Simulation summary

According to r2SCAN+rVV10, NaCaGaN2 (P2/m, No. 10) has an atomic volume of 13.3 A^3/atom.